{"compound": "NaFeO4Se", "space_group": "#19", "method": "r2SCAN+U+rVV10", "heat of formation [eV per atom]": -1.43}
{"compound": "MoFe2O6", "space_group": "#136", "method": "r2SCAN+U", "K0 [GPa]": 206}
{"compound": "V7Mg3Si5O20", "space_group": "#12", "method": "r2SCAN+U", "energy relative to competing phases [meV per atom]": 20}
{"compound": "Ga2Fe2Te5", "space_group": "#2", "method": "r2SCAN+rVV10", "V/N [Å^3/atom]": 28.7}
{"compound": "MnTa", "space_group": "#129", "system": "(103)-oriented surface", "method": "r²SCAN", "E_vac − EF [eV]": 4.28}
{"compound": "VNi2Ge", "space_group": "#194", "method": "r²SCAN", "shear modulus of elasticity [GPa]": 81, "E-modulus [GPa]": 211}
{"compound": "CaFe8As24", "space_group": "Pm-3", "method": "r²SCAN", "K0 [GPa]": 107}
{"compound": "Al3NTe3", "space_group": "#2", "method": "r2SCAN+rVV10", "mass per unit volume [g/cc]": 4.17, "energy relative to competing phases [meV per atom]": 89, "energy of cohesion [eV per atom]": 4.13}
{"compound": "PtScGe2As5", "space_group": "#2", "method": "r2SCAN+rVV10", "net magnetization [Bohr magnetons per atom]": 0.00}
{"compound": "Zn4BaO5", "space_group": "#1", "system": "spin-paired calculation", "method": "r²SCAN", "calculated direct band gap [eV]": 1.03}
{"compound": "Fe2Mn2V2Si5", "space_group": "#72", "system": "double counting: fixed, kelvin: 600", "method": "PBEsol+DMFT at 600 K with a fixed double counting", "magnetic-ion PDOS normalized to the total DOS at the poorer DMFT gap edge (0 when the gap is absent or determined by a wide band) [%]": 0.00}
{"compound": "OsSbTe", "space_group": "#61", "method": "G₀W₀@r2SCAN (with r2SCAN's spin-orbit coupling added)", "calculated Eg^dir (G0W0+SOC) [eV]": 0.79, "calculated G₀W₀+SOC gap difference Eg(direct) − Eg(fundamental) [eV]": 0.00}
{"compound": "HoOCl", "space_group": "R-3m", "system": "orbitals: Cl Ho O", "method": "r2SCAN+rVV10", "monolayer VBM Cl(s) fraction [%]": 0.00, "proportion of chlorine p states at the top of the valence band of a free-standing single layer [%]": 40, "monolayer VBM Ho(s) fraction [%]": 0.00, "Ho d character at the valence band maximum of the free-standing monolayer [%]": 2, "monolayer VBM O(s) fraction [%]": 0.00, "proportion of oxygen p states at the top of the valence band of a free-standing single layer [%]": 56}
{"compound": "Y4Ge", "space_group": "#2", "method": "r²SCAN", "V/N [Å^3/atom]": 29.0}
{"compound": "Zn3Mn2V5", "space_group": "#123", "system": "spin-paired calculation", "method": "r²SCAN", "V/N [Å^3/atom]": 12.8}
{"compound": "PdNi2Co15", "space_group": "#189", "system": "(11-21)-oriented surface", "method": "r²SCAN", "surface energy γ [J m-2]": 2.37}